| formula | space group | system | observed | method | remark | result |
|---|---|---|---|---|---|---|
| ZnCa3O4 | Cmmm | neutral oxygen monovacancy (next to 5 Ca and 1 Zn), calculated in a cell of 32 atoms | - | r2SCAN | - | theoretical widest band gap in the vicinity of the Fermi level 2.062 eV; theoretical highest occupied to lowest unoccupied eigenvalue gap 2.062 eV |
| bismuth tantalate | Pnc2 | antimony substituting for bismuth, substituted fraction x = 1/4 | undoped BiTaO4 (phase not stated): band gap = 2.7 eV | GW (G0W0 from r2SCAN) | - | theoretical widest band gap in the vicinity of the Fermi level 4.200 eV; theoretical highest occupied to lowest unoccupied eigenvalue gap 4.200 eV |
| ordered WS1.5Se0.5 | P3m1 | neutral interstitial hydrogen, calculated in a cell of 24 atoms | - | PBEsol | doubtful | theoretical widest band gap in the vicinity of the Fermi level 0.584 eV |
| VSrP2O8 | C2/m | - | - | HSE06 | doubtful | theoretical widest band gap in the vicinity of the Fermi level 2.787 eV |
| B-niobium pentoxide | C2/c | vanadium substituting for niobium, 12.5% V-doped | undoped Nb2O5 (amorphous): band gap = 3.4 eV | r2SCAN-L | - | theoretical widest band gap in the vicinity of the Fermi level 2.442 eV; theoretical highest occupied to lowest unoccupied eigenvalue gap 2.442 eV |
| US2O9 | P-1 | nitrogen substituting for oxygen (site 2 of 9), 5.56% N-doped | - | N12-SX | doubtful | theoretical widest band gap in the vicinity of the Fermi level 3.016 eV |
| Zr2La2GeO9 | C2/m | sulfur substituting for oxygen (site 7 of 7), substituted fraction x = 1/18 | - | r2SCAN | - | theoretical widest band gap in the vicinity of the Fermi level 4.013 eV; theoretical highest occupied to lowest unoccupied eigenvalue gap 4.013 eV |
| Sc3InO6 | Cm | zinc substituting for scandium (site 1 of 3), 11.1% Zn-doped | - | TPSS | - | theoretical widest band gap in the vicinity of the Fermi level 3.470 eV; theoretical highest occupied to lowest unoccupied eigenvalue gap 0.019 eV |
| KLiPdCl6 | P312 | neutral Cl interstitial, 27-atom cell | - | PBE0 | - | theoretical widest band gap in the vicinity of the Fermi level 1.663 eV; cell spin magnetic moment 1 μB; maximum site-projected spin moment 0.266 μB |
| CsGeO6I | P312 | neutral H interstitial, 27-atom cell | - | B1WC | - | theoretical widest band gap in the vicinity of the Fermi level 1.678 eV; theoretical highest occupied to lowest unoccupied eigenvalue gap 1.462 eV; cell spin magnetic moment 1 μB; maximum site-projected spin moment 0.189 μB |
| H2FePO5 | C2/c | - | - | HSE06 | not the ground state | theoretical widest band gap in the vicinity of the Fermi level 3.137 eV; theoretical highest occupied to lowest unoccupied eigenvalue gap 3.137 eV; maximum site-projected spin moment 4.176 μB |
| Sn3ZrS8 | P3m1 | indium substituting for tin (site 1 of 3), substituted fraction x = 1/9 | - | LDA | - | theoretical widest band gap in the vicinity of the Fermi level 0.603 eV; theoretical highest occupied to lowest unoccupied eigenvalue gap 0.000 eV |
| HgZn5Se6 | P1 | - | - | RS-DDH+SOC | - | theoretical widest band gap in the vicinity of the Fermi level 1.492 eV; theoretical highest occupied to lowest unoccupied eigenvalue gap 1.492 eV |
| CoAgF4 | P2/m | nickel substituting for cobalt, substituted fraction x = 1/4 | - | HSE06 | doubtful | theoretical widest band gap in the vicinity of the Fermi level 0.743 eV |
| H4Pb2CuO4Cl2 | P4mm | Br substituting for Cl (1-fold site), 1 in 4 | - | HSE06 | - | theoretical widest band gap in the vicinity of the Fermi level 3.202 eV; theoretical highest occupied to lowest unoccupied eigenvalue gap 3.202 eV; cell spin magnetic moment 2 μB; maximum site-projected spin moment 0.743 μB |
| corundum-type indium oxide | R-3c | beryllium substituting for indium, substituted fraction x = 1/12 | undoped In2O3 (corundum (α), R-3c): optical gap = 3.7 eV | DD-r2SCANH | - | theoretical widest band gap in the vicinity of the Fermi level 2.049 eV; theoretical highest occupied to lowest unoccupied eigenvalue gap 0.000 eV; cell spin magnetic moment 1 μB; maximum site-projected spin moment 0.301 μB |